First-principles data

a-In–Ga–Zn–O with cation ratio In:Ga:Zn = 3:1:1, O atom (bonded to 2 In and 1 Zn; 3.24 Å from the defect) at an O vacancy holding one H (charge -1; as H on metal; the missing O was bonded to 3 In; nearest metals In at 1.8 Å, In at 2.0 Å, In at 2.5 Å, Zn at 2.6 Å and In at 3.6 Å) / DFT-r2SCAN (remark: not checked against measurements; a learned potential made the glass; metals trap two of the electrons, and in HSE06 such forms are almost never as stable as charge +1; without the cell's charged background, about 0.2 eV higher per unit of positive charge; with the core hole its sign may differ) / initial-state O 1s core-level shift (CLS) from the mean O binding energy in the defect-free film: -0.23 eV / initial-state oxygen 1s core-electron binding energy minus that of the same atom without the defect: 0.07 eV
2H-WS₂, Mnᵢ / r2SCAN+rVV10 with HSE06 band edges (remark: a lower state may be missing; a charge may not be stable; such peaks were too low in GaN) / PL peak position for radiative hole capture by the +1 charge state: 0.95 eV
amorphous SiOCN with 11 at.% H (Si₄₀O₄₀N₁₈C₁₀H₁₄ model), reaction Si-O + H2O → Si-OH + H-O of one molecule with one Si-O bond, product structure, for one Si–O bond (1.68 Å, Si–O–Si angle 133°) chosen for a low-lying TS, with 2 O and 2 C around the attacked Si and 2 Si around the leaving O / r2SCAN+rVV10 (remark: the glass is a bond-switching model; the attacked bond doesn't fully break) / separation between the Si under attack and the departing O: 2.11 Å / distance between the attacked Si and the O of the molecule: 1.71 Å / O–H distance (O from the molecule, H the transferred atom): 1.87 Å / separation between the departing oxygen and the hydrogen being transferred: 0.97 Å
the reaction C6H6* → cyclo[CCHCHCHCHCH]* + H* on Si-terminated C54-TiSi2(111) precovered with 18.4 Si per nm², 1.36 nm² cell / optB88-vdW//rev-vdW-DF2 (remark: not checked against measurements; the surface itself rearranges; the layer rearranges into a lower form than its reference; an adsorbed state may be short-lived; the layer is metastable) / reaction energy with each species adsorbed separately: -1.89 eV
hydroxylated (1̄11)-oriented monoclinic HfO₂ surface with 2.3 × 10¹⁴ terminal and 2.3 × 10¹⁴ bridging OH per cm², band of the rock of CH3 bonded to C (mixed with the twist of CH2 bonded to C and Zn; wag of CH2 bonded to C and Zn; the lower in wavenumber of 2 such; 2 modes per cell) at the reacting site after the step O-H* + ZnEt2 → O-ZnEt* + C2H6, 1.3 nm² surface cell / DFT-PBEsol (remark: not checked against measurements; the product may have lower forms) / infrared intensity I⊥ (per cell, field perpendicular to the surface plane): 2.5 km/mol
Mo in Im3̄m, #229, H-N interstitial pair, supercell of 108 sites, d(H–N) = 2.50 Å, 2 host neighbors in common, CN(H–Mo) = 4, CN(N–Mo) = 6 / DFT-r2SCAN (remark: not checked against measurements; the interaction reaches far, so further shells and periodic images may matter) / E_bind (> 0 attractive, < 0 repulsive): 0.010 eV
(100)-(2×1) Si₀.₅Ge₀.₅ with one H on each dimer atom, etch step (*Ge)GeF3 + HF(g) + H2O(g) → *GeH + GeF4(g) + H2O(g) (HF breaking the last Ge-Ge back bond, with H2O as the proton's relay; once the site has reacted with 2 HF), 1.22 nm² supercell / transition-state theory on r2SCAN+rVV10 (remark: this method missed its lab check on barriers; one random arrangement of the alloy) / log10 of the kinetic constant in s⁻¹ for the adsorbed molecule passing over the barrier at 25 °C: -20.1 / log10 of the kinetic constant in s⁻¹ for the adsorbed molecule passing over the barrier at 250 °C: -6.7 / log10 of the kinetic constant in s⁻¹ for the adsorbed molecule passing over the barrier at 600 °C: 0.4
zinc-blende AlP in F-43m, Ti on Al's site, charge +1, no free-carrier scattering, 1e20 defects/cm³ / PBEsol (partly with r2SCAN force constants) + T-matrix and Boltzmann transport (remark: the same calculation in r2SCAN missed its lab check on dopants that give free carriers; the defect's scattering is probably a little low) / reduction in lattice thermal conductivity at 300 K: 42 % / defect-induced thermal resistivity at 300 K: 8.8 m K/kW
gas-phase dissociation MoCp(OH)2 → MoCp(OH) + OH / B2GP-PLYP-D3(BJ)//ωB97X-D3(BJ) (remark: not checked against measurements; a ground state's spin is unsure) / bond dissociation energy (BDE) at 0 K: 3.63 eV
amorphous In-Ga-Zn oxide (In:Ga:Zn = 5:1:6), In atom (neighbours O at 2.07, 2.15, 2.19, 2.19, 2.20 and 2.48 Å; nearest metal Zn at 2.91 Å; 5.59 Å from the defect) at an O vacancy holding one H (charge 0; as H on metal; the missing O was bonded to 2 In and 2 Zn; nearest metals In at 2.0 Å, Zn at 2.0 Å, In at 2.2 Å, Zn at 2.7 Å and Ga at 3.6 Å) / HSE06 on r2SCAN geometries (remark: not checked against measurements; a learned potential made the glass; this method's Ga and In couplings were 30 to 70% too small in two measured radicals; the isotropic part lacks core polarization; this form is never the stable one in HSE06) / ¹¹⁵In isotropic hyperfine coupling constant: 43.7 MHz / A_min(¹¹⁵In) (hyperfine principal value of smallest magnitude): 40.6 MHz / intermediate-magnitude principal value of the ¹¹⁵In hyperfine tensor: 40.9 MHz / ¹¹⁵In hyperfine coupling tensor principal component (largest in magnitude): 49.7 MHz
bare TiN(100), reaction MoOCl4 → MoOCl3* + Cl* at a full inhibitor layer of ethanol (bound by EtOH → C2H5O* + ½ H2; 6.7 per nm²), 1.78 nm² cell / optB88-vdW//r2SCAN+rVV10 (remark: not checked against measurements) / transition-state level, with the zero of energy at the separated reactants: -0.82 eV / shift of the transition-state energy by the inhibitor, inhibited less uninhibited surface, each at its best site: 3.94 eV
α-cristobalite SiO₂ (101) with silanol number αOH = 4.9 nm⁻² (single silanols), C atom (in a molecule with no bond to the surface; bonded to 3 H and S) of intact adsorbed MeSO3H, surface coverage 0.61 nm⁻² / r2SCAN ΔSCF on r2SCAN+rVV10 geometries (remark: its lab check passed, but had no case like this) / C 1s binding energy (referenced to the vacuum level of the adsorbate-free surface, calibrated to one measured line): 291.29 eV
I in place of one Si atom in the top plane of the Si-terminated NiSi2(111) surface, I relaxes off the site / BEEF-vdW on rescaled rev-vdW-DF2 geometries (remark: the same calculation in rev-vdW-DF2 missed its lab check on pure metals) / E_f(I_Si) vs. HI(g) − 0.5 H₂(g) and solid Si: -0.47 eV / E_segr from a like site at 4.6 Å depth to this site (negative if exothermic): -4.51 eV
C-type Y₂O₃, N_{O}, charge 0, spin 1/2, about C1 symmetry, nucleus: Y with 5 O at 2.26 to 2.32 Å and 1 N at 2.29 Å, 2.29 Å from the atom with the most spin / PBEsol on HSE06 geometries / spin density integrated over the atom's Voronoi cell: -0.007 electrons
NiAl in Pm-3m, free-standing 0.56 nm diameter [100] nanowire, 6 atoms per repeat, as Al3Ni3, 300 K, current along the wire / DFT-r2SCAN (remark: not checked against measurements; magnetic here, unlike the bulk, perhaps spuriously; functionals differ widely on its moments; its moments gain little, and may vanish with more k-points) / Sharvin conductance at a Fermi-level offset of -0.2 eV: 4.29 G₀ / Sharvin conductance at a Fermi-level offset of -0.1 eV: 3.62 G₀ / Sharvin conductance at a Fermi-level offset of +0.1 eV: 3.61 G₀ / Sharvin conductance at a Fermi-level offset of +0.2 eV: 3.49 G₀
gas-phase dissociation IrCp(cod) → Ir(cod) + Cp, cod: 1,5-cyclooctadiene / ωB97M-V//ωB97X-D3(BJ) (remark: not checked against measurements) / bond dissociation energy (BDE) at 0 K: 5.06 eV
isolated TiO₂(001) slab of 6 cation layers cleaved from bulk anatase (I41/amd), 2×2 in-plane cell, uptake of 1 H₂O per face per 57 Å² / one-shot HSE06 on r2SCAN+rVV10 orbitals and geometries (remark: not checked against measurements; these methods wrongly put other TiO2 phases below rutile) / E_rel (refs. bulk P42/mnm rutile and free H₂O, 0 K): 117.9 meV per cation / relative energy of the corresponding bulk phase (bulk rutile, P42/mnm, taken as zero): -90.5 meV per cation
interstitial Mo in amorphous Al₂O₃, charge state +4, EF at midgap, averaged over the lowest-energy site of each cell / PBEsol on r2SCAN geometries (remark: not checked against measurements; a learned potential made the glass; this method may prefer other sites) / solution energy referenced to bulk Mo: 3.28 eV / dissolution energy with respect to a free Mo atom: -3.84 eV
the gas-phase dissociative ionization e⁻ + SeCl(OEt) → SeCl + OEt⁺ (rearranged) + 2 e⁻ / PBE0-D3(BJ)//ωB97X-D3(BJ) (remark: not checked against measurements) / thermochemical onset at 0 K: 8.60 eV
amorphous In-Ga-Zn oxide (In:Ga:Zn = 1:4:1), In atom (neighbours O at 2.06, 2.11, 2.14, 2.20 and 2.24 Å; nearest metal Zn at 2.94 Å; 4.86 Å from the defect) at an O vacancy (charge +1; the missing O was bonded to 1 In and 2 Ga; nearest metals Ga at 1.5 Å, Ga at 1.8 Å, In at 2.2 Å, Ga at 3.4 Å and In at 3.4 Å) / HSE06 on r2SCAN geometries (remark: a learned potential made the glass; this form is never the stable one in HSE06) / s-orbital spin population in the atom's PAW sphere: 0.001 electrons / spin-up minus spin-down p occupancy of the atom's PAW sphere: 0.001 electrons / d contribution to the atomic spin moment inside the PAW sphere: 0.001 electrons
single Cr atom on freestanding 1H-NbS₂ monolayer with an S divacancy formed by removing the top and bottom S atoms of one column / rev-vdW-DF2 (remark: not checked against measurements) / ΔE‡ for passage through the sheet, relative to the landing site: 1.76 eV
interstitial Au in amorphous Ta₇₅Si₂₅, starting positions at the largest voids, after relaxation, mean over sites / RPBE on r2SCAN geometries (remark: not checked against measurements; a learned potential made the glass) / solution energy referenced to bulk Au: 1.46 eV
adsorption structure of CH₄ on bare, non-hydroxylated m-ZrO₂(1̄11), molecular adsorption, coverage 0.75 nm⁻² / r2SCAN+rVV10 / net QTAIM charge of the adsorbate: 0.00 e / adsorption-induced vacuum level shift: -0.15 eV
Rh in Fm3̄m, #225, nickel diffusing by the vacancy mechanism, substitutional on the Rh site, paired with V_Rh / DFT-r2SCAN (remark: not checked against measurements) / Em (3D): 1.63 eV / energy of the highest solute–vacancy exchange transition state above the lowest-energy solute–vacancy pair: 1.16 eV / solute–vacancy binding enthalpy at 0 K (positive when the pair is bound): 0.01 eV
aqueous cleavage of the Si-Cl bond of Si(SiH3)3-Cl (a cluster model of silicon after a halogen's etch) by water (helped by NH4⁺), direct mechanism with no adduct intermediate, 3 additional explicit waters, etchant concentration 1 mol/L / ωB97M-V/SMD//B3LYP-D4 (remark: this method missed its lab check) / gas-phase electronic component of the free-energy barrier at 25 °C: 127.0 kJ/mol / continuum solvation contribution to the Gibbs energy of activation at 25 °C: -142.7 kJ/mol / zero-point energy contribution to the Gibbs free energy of activation at 25 °C: 3.4 kJ/mol / ΔH‡_thermal (25 °C, excl. ZPE): -3.3 kJ/mol / entropy term (-TΔS) of the free energy barrier at 25 °C: 61.7 kJ/mol
CH₃C(CH₂)NCHC(ads) → CH₂C(CH₂)NCHC(ads) + H(ads) on Ni-terminated δ-Ni₂Si(100) (axes b < a < c) / RPBE//rev-vdW-DF2 (remark: the surface itself rearranges) / forward barrier Ea,fwd, referenced to the adsorbed reactant: 1.01 eV
neon–xenon neutral-atom pair in isolation, vs. Ecm, classical scattering on the repulsive part of V(r), lowest state found / scalar-relativistic CCSD(T) (remark: the same calculation in r2SCAN missed its lab check on noble gases' repulsion below 80 eV) / transport cross-section σtr at E = 100 eV: 3.62 Å² / transport cross-section σtr at E = 300 eV: 2.16 Å² / transport cross-section σtr at E = 1000 eV: 1.07 Å²
low-density amorphous InGaZnO₄ (4.75 g/cm³), Zn atom (bonded to 4 O; 1.94 Å from the defect) at an O vacancy (charge +2; the missing O was bonded to 1 In, 1 Ga and 1 Zn; nearest metals Zn at 1.9 Å, In at 2.2 Å, Ga at 2.5 Å, Ga at 3.2 Å and Ga at 3.3 Å) / DFT-r2SCAN (remark: such values missed their lab check; a learned potential made the glass) / C_Q (e²qQ/h) of ⁶⁷Zn: 23.1 MHz / electric-field-gradient (EFG) asymmetry η: 0.42
gas-phase dissociation GaCl2(NEtMe) → GaCl2 + NEtMe / B2GP-PLYP-D3(BJ)//ωB97X-D3(BJ) (remark: not checked against measurements) / bond dissociation energy (BDE) at 0 K: 3.23 eV
c-Si, migration of the Al_{Si}–V_{Si} pair, path: the lowest for long-range travel, charge 0 / DD-r2SCAN (remark: the same calculation in r2SCAN missed its lab check) / lowest eigenvalue of the saddle-point elastic dipole tensor relative to the orientation-averaged ground state (positive for lattice expansion): -7.8 eV / intermediate principal component of the activation elastic dipole, saddle point minus orientation-averaged ground state (positive if it expands the crystal): 0.5 eV / largest eigenvalue of ΔPij = Pij(saddle) − ⟨Pij(ground state)⟩ averaged over orientations (positive for lattice expansion): 12.8 eV
the aqueous cleavage of the Si-O bond of Si(OSiH3)2F-OSiH3 (a cluster model of SiO2) by OH⁻, 3 further explicit waters, etchant at 1 mol/L, associative path / r2SCAN-D4/SMD//B3LYP-D4 (remark: this method missed its lab check) / Gibbs free energy of the reactant complex relative to the separated reactants at 25 °C: 30.9 kJ/mol / ΔG(separated reactants → intermediate adduct) at 25 °C: -26.6 kJ/mol / relative free energy of TS2 at 25 °C (Si-O cleavage, separated reactants taken as zero): 17.3 kJ/mol / Gibbs free energy of the product complex relative to the separated reactants at 25 °C: -21.7 kJ/mol
short-circuited CoSi₂/o-Hf₀.₅Zr₀.₅O₂/CoSi₂ heterostructure (polar Pca2_1 phase, Si-terminated electrodes, all layers (001)-oriented), 8 cation planes thick, ordered alloy, fluorite-type CoSi2 strained to fit the film, abrupt single-domain model, polarization counted from cubic fluorite, with 1 O removed for each outermost cation at its top interface, polarized away from the top interface, planes counted from the interface that the polarization points away from / r2SCAN+rVV10 (remark: not checked against measurements; the electrode is strained by up to 5.1%) / out-of-plane polar cation–anion displacement in cation layer 2: 0.28 Å / out-of-plane polar cation–anion displacement in cation layer 3: 0.29 Å / out-of-plane polar cation–anion displacement in cation layer 4: 0.29 Å / out-of-plane polar cation–anion displacement in cation layer 5: 0.29 Å / out-of-plane polar cation–anion displacement in cation layer 6: 0.30 Å / out-of-plane polar cation–anion displacement in cation layer 7: 0.29 Å